Simulation summary

Compound; Symmetry; Case; Theory; Remark; Result
Ta(110) (clean surface); -; "surface Ta atom (bonded to H and 10 Ta; 0.1 Å above the adsorbate-free surface's top heavy atom) beside reacted AlMe2Cl (split into C2H5Al (on Ta), H (on Ta) and Cl (on Ta)), 0.81 nm⁻² coverage"; r2SCAN on r2SCAN+rVV10 geometries; other products may be lower; "Bader atomic charge q(Ta) in the electronic ground state 0.18 e; final-state partial charge on Ta from Bader analysis, including the charge of the core hole -0.51 e"
the aqueous equilibrium [Mg(C2H5O7P2)(H2O)4]⁻ ⇌ [Mg(C2H4O7P2)(H2O)4]²⁻ + H⁺; -; ligand, in any protonation state: 1-hydroxyethane-1,1-diphosphonate; PBE0-D3(BJ)/SMD//B3LYP-D4 with no outer waters and a literature proton hydration energy; "the same calculation in ωB97M-V/SMD missed its lab check; the method's mean absolute error on like measurements is 4.1 log units"; negative base-10 logarithm of the acid dissociation constant at 25 °C 12.2
reaction Ru(C6H6)(tmm)* → Ru(CH2C(CH)CH2)(C6H6)* + H* on Ru(0001) precovered with 10.1 O per nm²; -; 1.59 nm² cell, tmm: trimethylenemethane; RPBE//rev-vdW-DF2; -; difference in gas-referenced transition-state energy between the covered and clean surfaces (covered − clean) 1.23 eV
GaAs(110) (clean surface); -; etch step PF3(g) → F (on 1 Ga) + PF2 (on 1 As) (PF3 breaking its P-F bond), simulation cell of 1.35 nm²; r2SCAN+rVV10; -; fluorine–phosphorus separation in the transition state for the bond that breaks 2.47 Å
the transition state of the gas-phase abstraction Al(N(CH3)2)3 + H → Al(CH3NCH2)(N(CH3)2)2 + H2; -; doublet path; ωB97X-D3(BJ); -; "magnitude of the imaginary wavenumber 1114 1/cm; Hirshfeld group charge Q of the atoms originating from the first reactant 0.07 e; integrated spin density on the atoms of reactant 1 0.49"
gaseous Mg(iPr-amd); -; name: (N,N'-diisopropylacetamidinato)magnesium; binary-encounter-Bethe (BEB) theory on G0W0 levels//ωB97X-D3(BJ); not checked against measurements; "total cross section for ionization by electron impact at 50 eV 29.5 Å²; total cross section for ionization by electron impact at 70 eV 30.7 Å²; total cross section for ionization by electron impact at 100 eV 29.5 Å²; total cross section for ionization by electron impact at 200 eV 23.0 Å²; total cross section for ionization by electron impact at 500 eV 13.3 Å²; total cross section for ionization by electron impact at 1000 eV 8.01 Å²"
amorphous phase of In-Ga-Zn-O with 4:1:1 cation stoichiometry; -; "O atom (bonded to 2 In and 1 Zn; 3.93 Å from the defect) at an O vacancy with one H 4.2 Å away (charge -1; as H on metal; the missing O was bonded to 1 In and 2 Ga; the metals nearest to the vacant site are Zn at 1.7 Å, In at 1.8 Å, In at 2.3 Å, In at 2.4 Å and Ga at 3.5 Å)"; r²SCAN; "such values missed their lab check; a learned potential made the glass; metals trap two of the electrons, and in HSE06 such forms are almost never as stable as charge +1"; "¹⁷O quadrupolar coupling constant C_Q 5.04 MHz; quadrupolar asymmetry parameter ηQ 0.22"
hydroxylated monoclinic ZrO₂(1̄11) surface (4.5 bridging OH/nm²); -; I atom (bonded to Si) of intact adsorbed SiH2I2, 0.75 nm⁻² coverage; r2SCAN ΔSCF on r2SCAN+rVV10 geometries; "not checked against measurements; at best metastable, as a reacted form is lower; a bond of the surface opens"; "I 3d5/2 XPS chemical shift referenced to the I atom bonded to Si in the free SiH₂I₂ molecule -3.37 eV; I 3d5/2 binding-energy shift excluding final-state relaxation, relative to I bound to Si in gaseous SiH₂I₂ -2.09 eV; screening contribution to the I 3d5/2 binding energy shift with respect to I bound to Si in gaseous SiH₂I₂ -1.28 eV"
W monomer on Cu(111) with a quarter of the first-layer atoms replaced by Bi; -; -; transition-state theory on PBEsol with r2SCAN+rVV10's prefactor; "not checked against measurements; the adatom is metastable, as it's lower once it enters or rearranges the surface; functionals disagree on its spin; the added element's arrangement is assumed; the prefactor is assumed, and may be tenfold off"; "Γex per path for adatom exchange with a surface atom at 25 °C 0.040 s⁻¹; Γex per path for adatom exchange with a surface atom at 100 °C 25 s⁻¹; Γex per path for adatom exchange with a surface atom at 250 °C 38000 s⁻¹; Γex per path for adatom exchange with a surface atom at 400 °C 2.2e+06 s⁻¹"
bixbyite scandium oxide; -; Mg–Zr defect pair (Mg_Sc–Zr_Sc), q = 0, Sc sites with Sc–O = 2.12 Å (×6) and Sc–O = 2.08–2.16 Å (×6), respectively; r²SCAN; such values missed their lab check; "initial-state chemical shift of the oxygen 1s binding energy for one atom 3.1 Å from the centre of the defect, referenced to the perfect lattice 0.35 eV; initial-state EB(defective) − EB(pristine) for O 1s, averaged over 2 atoms 3.5 Å from the defect center -0.37 eV; initial-state chemical shift of the oxygen 1s binding energy for one atom 3.6 Å from the centre of the defect, referenced to the perfect lattice 0.31 eV"
single Si adatom on clean α-Al₂O₃(0001); -; -; transition-state theory on PBEsol; "the same calculation in r2SCAN+rVV10 missed its lab check on barriers; the prefactor is assumed, and may be tenfold off"; "k_hop per path along the easiest direction (T = 25 °C) 1000 s⁻¹; k_hop per path along the easiest direction (T = 100 °C) 120000 s⁻¹; k_hop per path along the easiest direction (T = 250 °C) 2.9e+07 s⁻¹; k_hop per path along the easiest direction (T = 400 °C) 6.5e+08 s⁻¹"
bilayer of GaSe-type Ga2SSe (Se-Ga-Ga-S from the bottom) on GaSe in AbbA CaaC stacking; -; stacking listed bottom to top, anions in uppercase, layers strained to a common in-plane lattice constant; HSE06-D3(BJ) on r2SCAN+rVV10 geometries; "not checked against measurements; sensitive to the layer spacing, which this method didn't relax"; relative energy with respect to AbbA BccB stacking -0.36 meV per unit cell
zinc-blende SiGe; F-43m; Nb on Si's site, an ordered alloy, in its lowest form at each charge; r²SCAN; not checked against measurements; "defect relaxation volume in charge state +1 at EF = E_VBM 2.5 Å^3; V_rel (q = +1, EF = CBM) -0.3 Å^3; linear strain dependence of the formation energy under in-plane biaxial tension on (001), defect charge +1, Fermi level pinned at the valence band edge -17 meV/%; rate of change of the formation energy with uniaxial-stress tensile strain along [110], q = +1, Fermi energy at the valence band edge, lowest value over orientations -62 meV/%; maximum strain derivative of the defect formation energy over orientations, uniaxial tension along [110], charge state +1, Fermi level at the VBM 45 meV/%"
alpha-cristobalite SiO₂ (101) surface carrying 4.9 × 10¹⁴ single silanols/cm²; -; "band of the O-H stretch of weakly hydrogen-bonded OH bonded to Si (the lower in wavenumber of 2 such; one mode per cell) at the reacting site before the step O-H* + GaMe3 → O-GaMe2* + CH4, in-plane cell area of 1.6 nm²"; PBEsol; -; average bond length for the stretching mode 0.984 Å
gas-phase dissociation ScCl2(OSiMe3) → ScCl(OSiMe3) + Cl; -; -; r2SCAN-D4//ωB97X-D3(BJ); not checked against measurements; bond dissociation energy at 0 K 5.30 eV
third intermediate in the aqueous cleavage of the Si-N bond of Si(NH2)F2-N(SiH3)2 (a cluster model of silicon nitride) by H3PO4 with H3O⁺; -; "3 further explicit waters, etchant at 1 mol/L, its parts already together, associative path; at this point: adduct"; ωB97M-V/SMD//B3LYP-D4; -; "Wiberg bond index of the Si–N bond to the leaving group 0.48; IAO atomic charge at the Si centre 1.88 e; IAO atomic charge on the departing N atom -1.08 e"
anosovite-type tantalum(V) nitride; -; Ag on the Ta site, 8f position, CN = 6 (N), average neighbour distance 2.09 Å; r2SCAN with HSE06 band edges; -; "E_ZPL (electron capture, initial charge -1) 1.36 eV; reorganisation energy λ for electron capture by a centre of charge -1 0.46 eV; mean phonon energy of the q → q − 1 electron-capture transition with q = -1 61 meV; lower bound on the Huang–Rhys factor S for electron capture in charge state -1 7.5; classical electron capture barrier ΔEb (initial charge -1) 0.44 eV; photoluminescence linewidth at 300 K for recombination of a conduction-band electron with the defect in charge state -1 0.43 eV"
thermal ALD of Mo on Mo(111) from Mo(N(CH3)2)4, then HCOOH; -; doses: 10 Pa for 2 s then 100 Pa for 10 s, with 5 s purges; a mean-field microkinetic model on RPBE//rev-vdW-DF2 (worse than guessing on published processes); "this model missed its lab check; the model has no sink for the precursor's carbon, so any that stays limits growth; saturation is unsure, as dense layers rebuild the surface; no growth of Mo; that may be false, as this functional puts deposition too far uphill"; net areal density of Mo atoms added per cycle at 400 °C 0.093 atoms/nm²
the gas-phase protolysis ScBr2F + HF → ScBrF2 + HBr; -; -; PBE0-D3(BJ)//ωB97X-D3(BJ); the same calculation in ωB97M-V missed its lab check on transition metals' reaction enthalpies; enthalpy of reaction at 298 K -13.6 kJ mol⁻¹
reaction of HBr with AlCl₂(H₂O)–NH₂ (model compound for AlN) that cleaves the Al–N linkage in aqueous solution; -; route starting with metal binding of the new group, in 1 M pre-associated etchant with 3 extra explicit solvent waters; r2SCAN-D4/SMD//B3LYP-D4; "this method missed its lab check; includes the metal's uptake of water; the metal may hold too few waters"; "ΔG(separated reactants → reactant complex) at 25 °C -35.0 kJ mol⁻¹; ΔG_TS1 relative to the sum of the isolated reactants (Al–Br bond making, T = 25 °C) 2.2 kJ mol⁻¹; ΔG of the intermediate vs. separated reactants (bond intact, new ligand other than H2O on the metal, 25 °C) 2.0 kJ mol⁻¹; Gibbs free energy of TS2 (Al–N bond cleavage with H transfer) relative to the separated reactants at 25 °C 62.5 kJ mol⁻¹; free energy of the product complex with respect to the isolated reactants at 25 °C -6.1 kJ mol⁻¹"
[Pb(C₆H₅O₂)(H₂O)₂]⁺(aq) = [Pb(C₆H₄O₂)(H₂O)₂](aq) + H⁺(aq); -; ligand, in any protonation state: catecholate; LC-ωPBE-D3(BJ)/SMD//B3LYP-D4 with no outer waters and a literature proton hydration energy; "the same calculation in ωB97M-V/SMD missed its lab check; the method's mean absolute error on like measurements is 4.1 log units"; negative base-10 logarithm of the acid dissociation constant at 25 °C 5.6
thermal TiSi₂ ALD on Si-terminated C49-TiSi₂(021) (a < c < b) using TiF₄/SiH₂Cl₂ cycles; -; doses: 10 Pa for 2 s then 100 Pa for 10 s, with 5 s purges; a mean-field microkinetic model on r2SCAN+rVV10//rev-vdW-DF2 (worse than guessing on published processes); "this model missed its lab check; some by-products' volatility is assumed; saturation is unsure, as dense layers rebuild the surface; self-limited growth; the amount may depend on the film's assumed reach; the outcome rests on a by-product's vapour pressure, which is very unsure"; "net areal density of Si atoms added per cycle at 400 °C 3.3 atoms/nm²; net areal density of Ti atoms added per cycle at 400 °C 1.7 atoms/nm²"
wurtzite Al0.67Sc0.33N with Ca on 8.33% of the cation sites and Ti on 8.33% of the cation sites; -; stress-free, one quasi-random Al24Sc16Ti4Ca4N48 cell, single domain; r2SCAN+rVV10; "this method missed its lab check; functionals disagree widely"; substrate-clamped piezoelectric response d33,f along c 18.23 pm/V
CuAl2; I4/mcm; randomly placed Ta atoms on Al sites, 2.9 per 100 lattice sites, or 4% of the Al sites, atoms at rest, averaged over directions; LDA + Kubo-Greenwood on PBEsol geometries; -; "residual resistivity ρ0 39.1 μΩ·cm; residual electrical resistivity normalized by defect concentration 14 μΩ cm per % of sites"